First-principles data

Compound, Case, Functional, Remark, "Highest occupied level relative to that of the polar Pca2_1 film, aligned at the anions [eV]", ΔE_CBM vs polar Pca21 film (anion alignment) [eV]
tetragonal (P42/nmc) Hf0.5Zr0.5O2 with Ti on 6.25% of the cation sites, "clamped to the polar phase's (111) plane at +1% biaxial strain, in its own lowest orientation, one quasi-random Hf15Zr15Ti2O64 cell", HSE06 on r2SCAN+rVV10 geometries, not checked against measurements, -0.15, 0.29
"monoclinic ZrO2, space group P21/c, with Ge substituted on 6.25% of the cation sublattice", "clamped to the polar phase's (111) plane at -1% biaxial strain, in its own lowest orientation, one quasi-random Zr30Ge2O64 cell", HSE06 on r2SCAN+rVV10 geometries, not checked against measurements; the monoclinic phase is strongly distorted, -0.16, -0.01
tetragonal P42/nmc HfO2 with Ti substituting 6.25% of the cations, "clamped to the polar phase's (001) plane at -2% biaxial strain, in its own lowest orientation, one quasi-random Hf30Ti2O64 cell", HSE06 on r2SCAN+rVV10 geometries, "not checked against measurements; the tetragonal cell is distorted, and is tetragonal only on average", -0.18, 0.31
polar orthorhombic (Pca21) ZrO2 with Sc on 6.25% of the cation sites and compensating vacancies on 1.56% of the O sites, "clamped to the polar phase's (111) plane at 0% biaxial strain, in its own lowest orientation, one quasi-random Zr30Sc2O63 cell", HSE06 on r2SCAN+rVV10 geometries, not checked against measurements, 0.00, 0.00